β-nickel monoaluminide by DFT-PBE → elastic modulus C44 117.3 GPa, polycrystalline Poisson's ratio ν (Hill average) 0.304, longitudinal sound velocity vl (polycrystalline) 6.588 km/s, transverse elastic wave velocity in the polycrystal 3.496 km/s, Debye temperature from elastic constants 506.6 K [expt.: C44 113 GPa (β2 (CsCl type), single crystal, 298 K), Poisson's ratio 0.31 (CsCl type (B2))]
AlB3N4 (P-43m) by TPSS → mixing enthalpy with respect to F-43m BN and F-43m AlN 297.3 meV per atom
ScAlN2 (R3m) by PET-OMat-S+D3(BJ) (machine-learned potential) → lattice thermal conductivity at room temperature, averaged over x, y and z 81.28 W/(m K), phonon thermal conductivity κph in the plane normal to c at room temperature 94.66 W/(m K), c-axis κ_lat at room temperature 54.51 W/(m K), lattice thermal conductivity (κxx + κyy + κzz)/3 at room temperature with one isotope per element 81.35 W/(m K)
CsCl-type TiRu by DFT (LDA) → near-Fermi-level density of states (DOS, window half-width ≈ 0.2 eV) 0.275 states/eV per atom, ⟨vF⟩ 6.838 10⁵ m/s